Calculated properties

GFN1-xTB (tight binding) run on Al4As2PSb in No. 82 finished: elastic constant C44 = 36.30 GPa, Poisson's ratio (Hill average) = 0.326, Vickers hardness (empirical estimate) = 4.168 GPa, longitudinal speed of sound in a polycrystal = 5.292 km/s, transverse speed of sound in a polycrystal = 2.689 km/s, elastic Debye temperature = 318.7 K
HSE06+BSE run on CaLi2OS in No. 123 finished: refractive index at 589 nm with excitons = 2.236
DFT (PBEsol) run on SnMo2CGe2 in I-4m2 (remark: without LO-TO splitting) finished: highest zone-center phonon = 656 cm⁻¹
HSE06 hybrid DFT run on HfZrIn in P4/nmm, -3.6% biaxial strain in the (110) plane finished: volume = 22.0 Å³ per atom
DFT (PBEsol) run on CuLuO2 in No. 194, biaxially strained by -1% in the (10-10) plane finished: volume = 14.1 Å³ per atom
PET-MAD-S 1.6 (machine-learned potential) run on Ag4V3 in No. 191 finished: formation energy = 0.39 eV per atom
r2SCAN meta-GGA run on Mg2NbAg3 in P4/mmm (remark: doubtful) finished: electron-phonon coupling constant λ = 0.412
DFT (PBEsol) run on Lu10CuAu in I4/mmm, +2.4% uniaxial strain along [001] finished: density of states within about 0.4 eV of the Fermi level = 1.244 states/eV per atom, energy relative to the unstrained cell = 2.644 meV/atom, uniaxial stress, positive in tension = 1.485 GPa
DFT (PBEsol) run on YO in No. 194 finished: phonon-limited resistivity at 300 K = 21.8 μΩ cm
HSE06 hybrid DFT run on TaLaBa2O6 in No. 148, +0.8% strain applied along the [1-100] axis (remark: doubtful: the cells may differ in a second way, such as a distortion that only some of them made, so their differences needn't come from the stated change) finished: shortest distance from Ba to its first shell of neighbours = 2.703 Å, longest distance from Ba to its first shell of neighbours = 2.784 Å
HSEsol run on VCa2O3 in No. 12 finished: magnetic moment = 0.00 μB per atom
r2SCAN meta-GGA run on ecandrewsite (TiZnO3), biaxially strained by +2.4% in the (0001) plane finished: volume = 10.6 Å³ per atom
DFT (PBEsol) run on ZnHgS2 in No. 33, biaxially strained by +1% in the (001) plane finished: lowest optical phonon at the zone centre (negative if imaginary) = 31.26 cm⁻¹
HSE06 hybrid DFT run on FeVNb in No. 74, biaxially strained by -2.4% in the (010) plane finished: calculated band gap = 0.00 eV
HISS run on VAg2AsO6 in No. 2 finished: calculated band gap = 3.53 eV
RPA@r²SCAN run on anatase-type SnO2 in I41/amd finished: formation energy = -1.84 eV per atom; vs expt.: SnO2 (rutile, P42/mnm): formation enthalpy -138.8 kcal/mol